{"formula": "tetragonal scheelite BiVO4", "sg": "I41/a", "case": "S substituting for O, 3.12% S", "xc": "r2SCAN meta-GGA", "unit-cell edge length a [angstrom]": 5.176, "cell length c [angstrom]": 11.82, "mean shortest interatomic distance from the doping site [angstrom]": 2.351, "lattice volume change on a per-atom basis [%]": 3.877}
{"formula": "MnSi₂ (001) surface", "sg": "I4/mmm, tetragonal", "case": "14.6 Å thin film", "xc": "DFT-LDA", "N(E) within ~0.2 eV of EF [states/eV per atom]": 0.601, "DOS spin polarization near EF [%]": 20.01, "maximum local spin moment [Bohr magnetons]": 0.820, "E_MCA (positive: easy axis, negative: easy plane) [meV per atom]": 0.007, "magnetocrystalline anisotropy energy per unit film area (positive for an easy axis) [mJ/m²]": 0.133, "M_orb for the most magnetic atomic species [Bohr magnetons]": 0.002}